Calculated properties

With r2SCAN+rVV10, we obtain for an O atom (bonded to 2 Si and Ti of the surface) of reacted Mo(CO)6 (split into C6MoO5 (on Si and Ti) and O (on Si and Ti)) on bare C54-TiSi2(001) (coverage 0.64 per nm²) (remark: the thin slab distorts; the surface is metastable, as it has a lower form; other products may be lower) a shortest adsorbate–surface O–Si distance of 1.75 angstrom, a longest O–Si bond length to the surface of 1.76 angstrom, a bond length between adsorbate O and surface Ti of 2.17 angstrom and a Δz above the uppermost heavy atom of the adsorbate-free surface of 0.8 angstrom.